Computed values

HSE06 predicts that an O_C-V_Si pair in 3C-SiC (3C polytype, charge 0, spin 1, about C3v symmetry, nucleus: C with 3 Si at 1.83 Å, with the most spin, mean of 3 alike) has a ¹³C isotropic hyperfine parameter a_iso of 69.0 MHz, a dipolar ¹³C hyperfine coupling constant T (A∥ = a_iso + 2T) of 23.2 MHz, a net unpaired spin inside the atomic Voronoi polyhedron of 0.536 electrons, a spin-up minus spin-down s occupation in the atom's PAW sphere of 0.028 electrons and a site-projected net spin of p character (PAW sphere) of 0.268 electrons.